First-principles data

Formula	System	Theory	First product's Hirshfeld charge on ruthenium [e]	Length of the newly formed Br–H bond in the second product [Å]	Br–H Mayer bond order in the second product (new bond)	Br Hirshfeld charge (product 2) [e]
the gas-phase abstraction Ru(CH2CHCHCH2)(PhEt) + Br → Ru(cyclo[C(CHCH3)CHCHCHCHCH])(CH2CHCHCH2) + HBr	PhEt: ethylbenzene	ωB97X-D3(BJ)	0.33	1.42	0.99	-0.10